Compound  Case  Functional  Remark  Result
wurtzite GaN doped with 16.7% Sc on the cation sites  (0001) film at +3% biaxial strain, one quasi-random Ga40Sc8N48 cell, lowest unconstrained path found for polarization reversal in 48 formula units  HSE06 on r2SCAN+rVV10 geometries  -  calculated Eg (at the transition state) 2.91 eV
layered hexagonal (held flat) AlN with Hf on 8.33% of the cation sites and C on 8.33% of the anion sites  stress-free, one quasi-random Al44Hf4C4N44 cell  HSE06 on r2SCAN+rVV10 geometries  this method missed its lab check  calculated Eg (counting any defect levels) 3.55 eV
Ca-doped polar orthorhombic HfO2 (Pca2₁) with Ca on 6.25% of cation sites and charge-compensating vacancies on 3.12% of O sites  (111) film at +2% biaxial strain, one quasi-random Hf30Ca2O62 cell  r2SCAN+rVV10  not checked against measurements  calculated Eg (counting any defect levels) 4.06 eV
polar orthorhombic (Pca21) ZrO2 with Si on 3.12% of the cation sites and uncompensated vacancies on 1.56% of the O sites  stress-free, one quasi-random Zr31SiO63 cell, uniform polarization reversal with the polar and spacer layers swapping roles  HSE06 on r2SCAN+rVV10 geometries  -  calculated Eg (at the transition state) 2.22 eV
polar orthorhombic (Pca21) ZrO2 with Y on 3.12% of the cation sites and Nb on 3.12% of the cation sites  stress-free, one quasi-random Zr30YNbO64 cell, uniform polarization reversal with oxygen crossing the cation planes, through Pbcm  HSE06 on r2SCAN+rVV10 geometries  -  calculated Eg (at the transition state) 4.81 eV
Ga-Lu co-doped wurtzite AlN with 16.7% Ga and 16.7% Lu on the cation sites  stress-free, one quasi-random Al32Ga8Lu8N48 cell  r²SCAN  the same calculation in HSE06 missed its lab check  calculated Eg (counting any defect levels) 3.62 eV
Fe-doped polar orthorhombic HfO2 (Pca2₁) with Fe on 6.25% of cation sites and charge-compensating vacancies on 1.56% of O sites  stress-free, one quasi-random Hf30Fe2O63 cell  HSE  not checked against measurements  calculated Eg (counting any defect levels) 3.74 eV
wurtzite Ga0.75Sc0.25N doped with 12.5% B on the cation sites  stress-free, one quasi-random Ga30Sc12B6N48 cell, uniform polarization reversal through the layered hexagonal structure  HSE06 on r2SCAN+rVV10 geometries  -  calculated Eg (at the transition state) 2.88 eV